Calculated properties

Al₉Mg₂La in #166 by DFT-r2SCAN (remark: metallic, and in good metals electrons carry most of the heat) -> bulk over shear modulus 2.24, longitudinal sound speed 6.09 km/s, transverse sound speed 3.22 km/s, mean sound speed 3.60 km/s, Debye temperature 400 K, minimum lattice thermal conductivity 0.97 W/(m K)
Cs2Ru2OF10 in P2/c by DFT-r2SCAN -> field gradient Vzz (Cs) -4.23 ×10²¹ V/m², field gradient's asymmetry (Cs) 0.85, quadrupole coupling size (Cs) 0.351 MHz, highest NQR line (Cs) 0.069 MHz, field gradient Vzz (Ru) -5.24 ×10²¹ V/m², field gradient's asymmetry (Ru) 0.33
AlSc₂Ge₂ in #127 by DFT-r2SCAN -> shear modulus 63.7 GPa, Young's modulus 157 GPa, Poisson ratio 0.24, density 4.79 g/cm³, hydrostatic bulk modulus 99.3 GPa, universal anisotropy index 0.37
Mn₂Ra₃O₈ in #166 by r2SCAN+U shifted to the HSE06 gap -> refractive index at 589 nm (across c) 2.05, refractive index at 589 nm (along c) 2.08
ZnCdTeSe in #9 by r2SCAN+rVV10 -> elastic constant (C44) 28.0 GPa, elastic constant (C55) 28.0 GPa, elastic constant (C66) 12.3 GPa, elastic constant (C15) 0.4 GPa, elastic constant (C25) 0.9 GPa, elastic constant (C35) 0.2 GPa
InNi₂Sc₂ in #65 by DFT-r2SCAN -> absorption of a small sphere in water (400 to 700 nm) 17 μm²/μm³, absorption of a small sphere in water (700 to 1350 nm) 5.8 μm²/μm³
C₆H₂N₃Cl₃ in #4 by DFT-HSE06 -> calculated band gap 4.08 eV
ScPa₂B₆C₃ in #191 by DFT-r2SCAN -> field gradient Vzz (Sc) 0.62 ×10²¹ V/m², field gradient's asymmetry (Sc) 0.00, quadrupole coupling size (Sc) 3.28 MHz, highest NQR line (Sc) 0.704 MHz, field gradient Vzz (B) 1.01 ×10²¹ V/m², field gradient's asymmetry (B) 0.52
PaCrCoO₆ in #2 by r2SCAN+U -> sizes of spin moments (with spin-orbit coupling, Co) 2.54 μB, sizes of spin moments (with spin-orbit coupling, Cr) 0.88 μB, net spin moment (with spin-orbit coupling) 4.00 μB per formula unit
C30H32Cl2Cu2N6O2S2 in C2/m by r2SCAN+rVV10 -> mean Bader basin volume (Cl) 30.0 Å³
Zn₃VHf₄ in #123 by r2SCAN + SOC -> magnetic anisotropy constant 2.91 MJ/m³, magnetic anisotropy energy 2.6 meV per magnetic atom
RuNiTa₆ in #200 by DFT-r2SCAN -> elastic constant (C11) 449 GPa, elastic constant (C12) 118 GPa, elastic constant (C44) 78.7 GPa